Formula; System; Functional; Remark; Result
reaction Al(N(CH3)2)2(Cp)* → Al(N(CH3)2)2* + (Cp)* on Al-terminated γ-TiAl(110); -; optB88-vdW//rev-vdW-DF2; the same calculation in rev-vdW-DF2 missed its lab check; "activation energy (Ea) relative to the adsorbed reactant state 0.28 eV; ETS − E(gas-phase reactant) -2.39 eV"
the reaction cyclo[CH(O)CH2CHCHCHCH]* → cyclo[CCHCH2CH(O)CHCH]* + H* on Ru(10-15); -; rev-vdW-DF2; this method missed its lab check; activation energy (Ea) relative to the adsorbed reactant state 0.80 eV
the reaction CH3CH* → CH3C* + H* on N-terminated ε-TaN(10-11); -; rev-vdW-DF2; this method missed its lab check; activation energy (Ea) relative to the adsorbed reactant state 0.41 eV
decomposition of surface-bound CCCCHO to surface-bound CCCCO and hydrogen adatom on Mo(110); -; optB88-vdW//rev-vdW-DF2; the same calculation in rev-vdW-DF2 missed its lab check; activation energy (Ea) relative to the adsorbed reactant state 1.30 eV
cleavage of bromine from surface-bound Al(C2H5)Br, with Al(C2H5) and Br both staying adsorbed, on Al3Ta(110) terminated by aluminum; -; r²SCAN+rVV10//rev-vdW-DF2; "the same calculation in rev-vdW-DF2 missed its lab check; the saddle has no imaginary mode on a rigid slab; the top lies below the separated reactants or products"; activation energy (Ea) relative to the adsorbed reactant state 0.43 eV
the reaction SiBrCl2* → SiBrCl* + Cl* on Si-terminated TiSi(210) (axes b < c < a); -; optB88-vdW//rev-vdW-DF2; the same calculation in rev-vdW-DF2 missed its lab check; activation energy (Ea) relative to the adsorbed reactant state 0.12 eV
AlCl3I* dissociation to AlCl2I* + Cl* on the Al3Sc(111) surface exposing both Al and Sc; -; RPBE//rev-vdW-DF2; -; activation energy (Ea) relative to the adsorbed reactant state 0.34 eV
reaction Ti(N(CH3)2)3(Cp)* → Ti(N(CH3)2)2(Cp)* + N(CH3)2* on Si-terminated C54-TiSi2(111); -; rev-vdW-DF2; this method missed its lab check; "activation energy (Ea) relative to the adsorbed reactant state 0.73 eV; ETS − E(gas-phase reactant) -0.51 eV"
the reaction SiH3I* → SiH2I* + H* on Ni/Si-terminated NiSi(111); -; optB88-vdW//rev-vdW-DF2; "the same calculation in rev-vdW-DF2 missed its lab check; DFT didn't follow the whole path"; "activation energy (Ea) relative to the adsorbed reactant state 0.37 eV; ETS − E(gas-phase reactant) -0.21 eV"
surface step cyclo[CH2CHCHCHCH2CHCHCH]* → cyclo[CH2CHCHCHCHCHCHCH]* + H* on the Al-terminated θ-CuAl2(001) surface; -; RPBE//rev-vdW-DF2; -; activation energy (Ea) relative to the adsorbed reactant state 1.17 eV
splitting of adsorbed MoF4 into adsorbed MoF3 and one fluorine adatom on the silicon-terminated (10-11) plane of hexagonal MoSi2; -; rev-vdW-DF2; "this method missed its lab check; the surface itself rearranges"; activation energy (Ea) relative to the adsorbed reactant state 0.33 eV
CHNH2* dissociation to CHNH* + H* on the HfN(100) surface exposing both Hf and N; -; rev-vdW-DF2; this method missed its lab check; activation energy (Ea) relative to the adsorbed reactant state 0.54 eV
surface decomposition of WI3* to WI2* + I* on the Si termination of tetragonal-phase WSi2(112); -; rev-vdW-DF2; this method missed its lab check; activation energy (Ea) relative to the adsorbed reactant state 0.06 eV
dissociation of Ni(CH3N(CH3)CH2CHN(CH3)CH3)Cl2* into NiCl2* and CH3N(CH3)CH2CHN(CH3)CH3* on Al/Ni-terminated NiAl(110); -; r²SCAN+rVV10//rev-vdW-DF2; "the same calculation in rev-vdW-DF2 missed its lab check; the barrier may be far too high, as the path may not begin at the reactant's lowest pose"; activation energy (Ea) relative to the adsorbed reactant state 1.38 eV
elementary step cyclo[CH2CH2CHCHCH]* → CpH* + H* over Rh(111); -; optB88-vdW//rev-vdW-DF2; "the same calculation in rev-vdW-DF2 missed its lab check; the saddle is mainly another motion than the bond's breaking"; activation energy (Ea) relative to the adsorbed reactant state 0.35 eV
reaction Ru(OH)* → Ru* + OH* on Ru/Si-terminated CsCl-type RuSi(110); -; r²SCAN+rVV10//rev-vdW-DF2; "the same calculation in rev-vdW-DF2 missed its lab check; the surface itself rearranges"; activation energy (Ea) relative to the adsorbed reactant state 0.63 eV
the reaction Mo(NH)Br4* → Mo(NH)Br3* + Br* on Mo/N-terminated β-Mo2N(001); -; r²SCAN+rVV10//rev-vdW-DF2; the same calculation in rev-vdW-DF2 missed its lab check; activation energy (Ea) relative to the adsorbed reactant state 0.30 eV
reaction acac* → CH3C(O)CHC(CH2)O* + H* on Si-terminated CoSi2(111); acac: acetylacetonate; RPBE//rev-vdW-DF2; -; activation energy (Ea) relative to the adsorbed reactant state 0.81 eV
CHNH* dissociation to CNH* + H* on the CoAl(110) surface exposing both Al and Co; -; r²SCAN+rVV10//rev-vdW-DF2; "the same calculation in rev-vdW-DF2 missed its lab check; the slab's lower magnetic state isn't used"; activation energy (Ea) relative to the adsorbed reactant state 1.05 eV
reaction CH3C(CH2)C(CH3)CH3* → dmbd* + H* on Al-terminated RuAl(100); dmbd: 2,3-dimethylbutadiene; RPBE//rev-vdW-DF2; -; activation energy (Ea) relative to the adsorbed reactant state 1.28 eV
decomposition of surface-bound CHCOH to surface-bound CCOH and hydrogen adatom on Cu(111); -; RPBE//rev-vdW-DF2; -; "activation energy (Ea) relative to the adsorbed reactant state 1.82 eV; ETS − E(gas-phase reactant) 0.68 eV"
elementary step *WO → *W + *O on W(110); -; optB88-vdW//rev-vdW-DF2; the same calculation in rev-vdW-DF2 missed its lab check; activation energy (Ea) relative to the adsorbed reactant state 0.79 eV
reaction tmeda* → CH3N(CH3)CH2CHN(CH3)CH3* + H* on Co(0001); tmeda: tetramethylethylenediamine; rev-vdW-DF2; this method missed its lab check; "activation energy (Ea) relative to the adsorbed reactant state 0.63 eV; ETS − E(gas-phase reactant) -0.82 eV"
splitting of an adsorbed CCCC molecule into 2 C2 adspecies on Ir(111); -; rev-vdW-DF2; this method missed its lab check; activation energy (Ea) relative to the adsorbed reactant state 1.37 eV